Simulation summary

free-standing (10-11) film of 6 cation layers cut from hexagonal (P-3m1) La2O3, indices based on a 3.9 × 3.9 × 6.1 Å unit cell, bare surfaces by HSE06 on r2SCAN+rVV10 geometries (remark: not checked against measurements) -> specific surface energy (mean of both faces) 1.2 J m⁻², energy relative to the bulk hexagonal (P-3m1) phase 341.9 meV per cation, absolute difference in E_vac between the top and bottom surfaces 0.01 eV
4-cation-layer rutile (P42/mnm) TiO₂(110) slab in vacuum, clean film held at -2% biaxial lattice strain by one-shot HSE06 on r2SCAN+rVV10 orbitals and geometries (remark: not checked against measurements) -> specific surface energy (mean of both faces, relative to the equally strained crystal) 0.4 J m⁻²
free-standing (111) slab of polar orthorhombic (Pca21) Hf₀.₅Zr₀.₅O₂ with 3 cation layers, spontaneous polarization along c, Hf/Zr/Hf/Zr plane sequence, 1 OH⁻/45 Å² added to the + face, 1 H⁺/45 Å² to the − face by LDA on r2SCAN+rVV10 geometries (remark: not checked against measurements) -> specific surface energy (mean of both faces, relative to the crystal and free H2O at 0 K) 1.1 J m⁻², relative energy (references: bulk monoclinic P21/c and free H₂O, 0 K) 581.6 meV per cation, ΔE_bulk of the parent phase relative to the m-phase (P21/c) 43.3 meV per cation, reaction energy relative to the bare film per pair of charges added to the surfaces, with uptake of H₂O (negative if favorable) -2.133 eV
free-standing (01-12)-cut membrane of corundum-structured Ga₂O₃ (R-3c) comprising 10 cationic layers, indices based on a 5.0 × 5.0 × 13.4 Å unit cell, bare surfaces by one-shot HSE06 on r2SCAN+rVV10 orbitals and geometries (remark: not checked against measurements) -> specific surface energy (mean of both faces) 1.4 J m⁻², energy relative to the bulk β (C2/m) phase 303.6 meV per cation, energy of the crystal that it was cut from relative to the bulk β (C2/m) phase 72.4 meV per cation
free-standing (11-20)-cut membrane of corundum-structured Al₂O₃ (R-3c) comprising 6 cationic layers, indices based on a 4.8 × 4.8 × 13.0 Å unit cell, -2% in-plane biaxial strain, no adsorbates by one-shot HSE06 on r2SCAN+rVV10 orbitals and geometries (remark: not checked against measurements) -> specific surface energy (mean of both faces, relative to the equally strained crystal) 2.1 J m⁻², energy relative to the bulk α (corundum, R-3c) phase without strain 402.1 meV per cation, energy of the equally strained crystal that it was cut from relative to the bulk α (corundum, R-3c) phase without strain 33.5 meV per cation
a free-standing (100) film of 8 cation layers cut from tetragonal (P42/nmc) ZrO2, indexed on a 3.6 × 3.6 × 5.2 Å cell, with 3 HF taken up on each face per 37 Å² cell by r2SCAN on r2SCAN+rVV10 geometries (remark: not checked against measurements; it may have no barrier to the lower form; only metastable) -> specific surface energy (mean of both faces, relative to the crystal and free HF at 0 K) -0.9 J m⁻², relative energy (references: bulk monoclinic P21/c and free HF, 0 K) -174.4 meV per cation
a free-standing (110) film of 10 cation layers cut from polar orthorhombic (Pca21) HfO2, polar axis c, bare by r2SCAN on r2SCAN+rVV10 geometries (remark: not checked against measurements) -> specific surface energy (mean of both faces) 1.8 J m⁻², relative energy ΔE referenced to monoclinic P21/c bulk 477.5 meV per cation, ΔE_bulk of the parent phase relative to the m-phase (P21/c) 61.7 meV per cation, absolute difference in E_vac between the top and bottom surfaces 0.01 eV
scandium monosilicide (space group #63), (111) face, outer planes as cut: Sc/Si/Si/Sc at depths of 0.0/0.1/1.9/2.0 Å, axes: 4.0 × 9.9 × 3.7 Å by RPBE//rev-vdW-DF2 (remark: not checked against measurements) -> specific surface energy 1.7 J m⁻²
zirconium trialuminide (space group #139), (112) face, outer planes as cut: Al2/AlZr/Al2/AlZr at depths of 0.0/0.7/1.3/2.0 Å, axes: 4.0 × 4.0 × 17.3 Å by rev-vdW-DF2 (remark: not checked against measurements) -> specific surface energy (at mid-range chemical potentials) 1.6 J m⁻², specific surface energy (Al-poor limit) 1.7 J m⁻², specific surface energy (Al-rich limit) 1.6 J m⁻²
free-standing (100) film of 4 cation layers cut from body-centred tetragonal (P42/mnm) ZnO, indices based on a 5.5 × 5.5 × 3.3 Å unit cell, bare surfaces by r2SCAN on r2SCAN+rVV10 geometries (remark: not checked against measurements) -> specific surface energy (mean of both faces) 0.8 J m⁻², E − E_bulk(wurtzite, P63mc) 279.5 meV per cation, energy of the crystal that it was cut from relative to the bulk wurtzite (P63mc) phase 65.5 meV per cation, absolute difference in E_vac between the top and bottom surfaces 0.01 eV
Rh₂Si (space group #62), (011) face, outer planes as cut: Rh2/Rh2/Rh2/Si2 at depths of 0.0/0.4/1.3/1.4 Å, axes: 5.5 × 3.9 × 7.4 Å by r2SCAN+rVV10//rev-vdW-DF2 (remark: not checked against measurements) -> specific surface energy (at mid-range chemical potentials) 3.0 J m⁻²
iridium (space group #225), (11 -1 1) face, miscut from (100), without reconstruction by PBEsol (remark: not checked against measurements) -> specific surface energy 3.4 J m⁻²
hafnium monosilicide (space group #62), (100) face, outer planes as cut: Si/Hf/Hf/Si at depths of 0.0/0.9/1.9/2.8 Å, axes: 6.9 × 3.8 × 5.2 Å by r2SCAN+rVV10//rev-vdW-DF2 (remark: not checked against measurements) -> specific surface energy 2.9 J m⁻²
platinum dialuminide (space group #225), (311) face, outer planes as cut: Pt/Al/Al/Pt at depths of 0.0/0.4/1.3/1.8 Å by optB88-vdW//rev-vdW-DF2 (remark: not checked against measurements) -> specific surface energy (at mid-range chemical potentials) 1.8 J m⁻²
nickel monoaluminide (space group #221), (430) face, unreconstructed, vicinal to (110), most stable step-edge termination (PBEsol, mid-range chemical potentials), lowest-coordinated atom 8-fold Al, excess of 0.5 Al atoms per period relative to bulk plus terraces by RPBE on rescaled PBEsol geometries (remark: not checked against measurements) -> specific surface energy (chemical potentials midway between the pure elements' limits) 1.5 J m⁻²
cobalt disilicide (space group #225), (100) face, outer planes as cut: Si2/Co/Si2/Co at depths of 0.0/1.3/2.7/4.0 Å by RPBE//rev-vdW-DF2 (remark: not checked against measurements) -> specific surface energy (at mid-range chemical potentials) 1.7 J m⁻²